r2SCAN meta-GGA gives an O atom (bonded to 2 In and 2 Ga; 3.44 Å from the defect) at an O vacancy with one H 2.6 Å away (charge -1; as H on metal; the missing O was bonded to 2 In and 1 Ga; the metals nearest to the vacant site are In at 1.4 Å, In at 1.9 Å, Ga at 2.2 Å, In at 3.4 Å and In at 3.4 Å) in non-crystalline In-Ga oxide of metal composition In:Ga = 2:1 (remark: such values missed their lab check; a learned potential made the glass; metals trap two of the electrons, and in HSE06 such forms are almost never as stable as charge +1) a nuclear quadrupole coupling constant C_Q of ¹⁷O of 1.59 MHz and an electric field gradient asymmetry parameter of 0.78. r2SCAN meta-GGA predicts that an O atom (bonded to 1 In and 2 Ga; 3.21 Å from the defect) at an O vacancy with one H 2.6 Å away (charge -1; as H on metal; the missing O was bonded to 3 In; the metals nearest to the vacant site are In at 1.5 Å, In at 2.0 Å, In at 2.3 Å, Ga at 3.1 Å and Zn at 3.2 Å) in amorphous mixed oxide of indium, gallium and zinc in the atomic proportions 2:3:1 (remark: such values missed their lab check; a learned potential made the glass; metals trap two of the electrons, and in HSE06 such forms are almost never as stable as charge +1) has a nuclear quadrupole coupling constant C_Q of ¹⁷O of 5.91 MHz and an electric field gradient asymmetry parameter of 0.33. r2SCAN meta-GGA gives an O atom (neighbours Ga at 1.84 Å (which has 4 O), Ga at 1.95 Å (4 O), Ga at 2.09 Å (4 O); 1.99 Å from the defect) at an O vacancy (charge +2; the missing O was bonded to 3 Ga; nearest metals Ga at 1.7 Å, Ga at 2.4 Å, Ga at 2.7 Å, Ga at 2.9 Å and Ga at 3.2 Å) in non-crystalline Ga-Zn oxide of metal composition Ga:Zn = 5:1 (remark: such values missed their lab check; a learned potential made the glass) a nuclear quadrupole coupling constant C_Q of ¹⁷O of 6.47 MHz and an electric field gradient asymmetry parameter of 0.58. r2SCAN meta-GGA predicts that an O atom (bonded to 1 In and 2 Ga; 2.79 Å from the defect) at interstitial H (charge -1; as a hydroxyl; nearest metals Ga at 2.4 Å, In at 2.6 Å, Ga at 2.6 Å, Ga at 2.9 Å and In at 3.2 Å) in amorphous In-Ga oxide (In:Ga = 1:5) (remark: such values missed their lab check; a learned potential made the glass; metals trap two of the electrons, and in HSE06 such forms are almost never as stable as charge +1; includes a lasting rearrangement of the glass) has a nuclear quadrupole coupling constant C_Q of ¹⁷O of 5.31 MHz and an electric field gradient asymmetry parameter of 0.71. r2SCAN meta-GGA predicts that an O atom (bonded to 1 In and 3 Zn; 3.91 Å from the defect) at interstitial H (charge +1; as a hydroxyl; nearest metals Zn at 2.3 Å, Zn at 2.5 Å, Zn at 2.5 Å, In at 2.6 Å and Zn at 2.7 Å) in non-crystalline In-Zn oxide of metal composition In:Zn = 1:2 (remark: such values missed their lab check; a learned potential made the glass) has a nuclear quadrupole coupling constant C_Q of ¹⁷O of 1.63 MHz and an electric field gradient asymmetry parameter of 0.23. r2SCAN meta-GGA predicts that an O atom (bonded to 3 In; 3.05 Å from the defect) at interstitial H (charge -1; as a hydroxyl; nearest metals Ga at 2.6 Å, In at 2.7 Å, In at 2.8 Å, In at 3.0 Å and In at 3.4 Å) in amorphous mixed oxide of indium, gallium and zinc in the atomic proportions 3:2:1 (remark: such values missed their lab check; a learned potential made the glass; it may ionize in a larger cell; metals trap two of the electrons, and in HSE06 such forms are almost never as stable as charge +1) has a nuclear quadrupole coupling constant C_Q of ¹⁷O of 5.54 MHz and an electric field gradient asymmetry parameter of 0.54. HSE06 on r²SCAN geometries gives an O atom (bonded to 3 Ga; 2.62 Å from the defect) at an O vacancy holding one H (charge -1; as H on metal; the missing O was bonded to 1 In and 2 Ga; nearest metals Ga at 1.6 Å, In at 1.7 Å, Ga at 2.1 Å, Ga at 3.2 Å and Ga at 3.8 Å) in non-crystalline In-Ga oxide of metal composition In:Ga = 1:2 (remark: such values missed their lab check; a learned potential made the glass; metals trap two of the electrons, and in HSE06 such forms are almost never as stable as charge +1) a nuclear quadrupole coupling constant C_Q of ¹⁷O of 4.85 MHz. LAK on r²SCAN geometries predicts that an O atom (bonded to 1 In, 1 Ga and 1 Zn; 2.82 Å from the defect) at interstitial H (charge -1; as H on metal; nearest metals Zn at 1.7 Å, In at 1.8 Å, Ga at 2.8 Å, Ga at 2.9 Å and Ga at 3.4 Å) in amorphous mixed oxide of indium, gallium and zinc in the atomic proportions 1:4:1 (remark: such values missed their lab check; a learned potential made the glass; usually not the lowest form at this charge) has a nuclear quadrupole coupling constant C_Q of ¹⁷O of 3.28 MHz. r2SCAN meta-GGA predicts that an O atom (bonded to 2 In and 2 Ga; 2.66 Å from the defect) at an O vacancy with one H 4.6 Å away (charge +1; as H on metal; the missing O was bonded to 1 In and 3 Zn; the metals nearest to the vacant site are Zn at 1.9 Å, Zn at 2.3 Å, In at 2.6 Å, Zn at 2.9 Å and Ga at 3.2 Å) in a-InGaZnO$_{4}$ (cooling rate 270 K/ps) (remark: such values missed their lab check; a learned potential made the glass; includes a lasting rearrangement of the glass) has a nuclear quadrupole coupling constant C_Q of ¹⁷O of 3.87 MHz and an electric field gradient asymmetry parameter of 0.47. r²SCAN with semicore states predicts that an O atom (bonded to 4 Zn at 1.92 to 2.04 Å) (the lower in coupling of 2 such) in non-crystalline In-Zn oxide of metal composition In:Zn = 1:5 (pristine, quenched model 3) (remark: such values missed their lab check; a learned potential made the glass) has a nuclear quadrupole coupling constant C_Q of ¹⁷O of -2.15 MHz. HSE06 on r²SCAN geometries gives an O atom (neighbours Ga at 1.93 Å (which has 4 O), Ga at 1.94 Å (4 O), Ga at 1.97 Å (4 O), Zn at 2.20 Å (4 O); 1.89 Å from the defect) at an O vacancy (charge +2; the missing O was bonded to 2 Ga and 1 Zn; nearest metals Ga at 1.7 Å, Ga at 2.0 Å, Zn at 2.3 Å, Ga at 2.6 Å and Ga at 2.7 Å) in amorphous Ga-Zn oxide (Ga:Zn = 1:1) (remark: such values missed their lab check; a learned potential made the glass; the sign means little, as η is near 1) a nuclear quadrupole coupling constant C_Q of ¹⁷O of -2.80 MHz and an electric field gradient asymmetry parameter of 0.92. r²SCAN with semicore states predicts that an O atom (bonded to 2 Ga and 2 Zn at 1.88 to 2.16 Å) in non-crystalline Ga-Zn oxide of metal composition Ga:Zn = 2:1 (pristine, quenched model 5) (remark: such values missed their lab check; a learned potential made the glass) has a nuclear quadrupole coupling constant C_Q of ¹⁷O of 3.63 MHz. LAK on r²SCAN geometries predicts that an O atom (bonded to 3 Ga; 3.92 Å from the defect) at an O vacancy (charge 0; the missing O was bonded to 3 Ga; nearest metals Ga at 2.1 Å, Ga at 2.1 Å, Ga at 2.3 Å, Ga at 3.0 Å and Ga at 3.2 Å) in am-Ga$_{2}$O$_{3}$ (remark: such values missed their lab check; a learned potential made the glass) has a nuclear quadrupole coupling constant C_Q of ¹⁷O of 5.68 MHz.